Simulation summary

IrBa₄ (space group I4₁/amd) was studied in r²SCAN, where its logarithmic volume derivative of the magnetic moment equals -1.31 and its bulk modulus equals 13.9 GPa.
Mo₅V₂ (space group C2/m) was studied in r²SCAN, where its Im ε_inter at ħω = 0.5 eV equals 40, its Im ε_inter at ħω = 0.75 eV equals 34, its Im ε_inter at ħω = 1 eV equals 40, its Im ε_inter at ħω = 1.25 eV equals 39, its Im ε_inter at ħω = 1.5 eV equals 33 and its Im ε_inter at ħω = 2 eV equals 28.
AlCo₄Sc₃ (space group Pmmm) was studied in r²SCAN, where its net magnetic moment μ equals 0.00 Bohr magnetons per atom.
FeLa₇Br₁₂ (space group R-3) was studied in r2SCAN+rVV10, where its splitting between the top valence band and the next same-spin band equals 0.21 eV.
Within r²SCAN, hexagonal AlPdEr is found to have a heat of formation of -0.93 eV atom⁻¹.
K₂IF₅ (space group P-1) was studied in r²SCAN, where its conduction-band density-of-states effective mass equals 5.6 m_0, its effective density of states in the conduction band at 300 K equals 3.3e+20 cm^-3, its spacing of the two lowest CBs equals 0.47 eV, its hole eff. mass equals 6.4 m_0, its effective hole mass for density of states calculations equals 7.8 m_0 and its VB effective density of states at 300 K equals 5.5e+20 cm^-3.
Within r²SCAN, Sr2NiCuAl4 (space group Amm2) is found to have a number of 3d electrons per nickel atom in filled states of 9.0, a centroid of the occupied Ni 3d PDOS (E_F = 0) of -2.01 eV, a number of 3d electrons per copper atom in filled states of 9.7, a centroid of the occupied Cu 3d PDOS (E_F = 0) of -3.74 eV, a number of 3p electrons per aluminum atom in filled states of 2.6 and a centroid of the occupied Al 3p PDOS (E_F = 0) of -2.63 eV.
Zn₃Ni₂Ba (space group Cmcm) was studied in r²SCAN, where its heat of formation equals -0.23 eV atom⁻¹.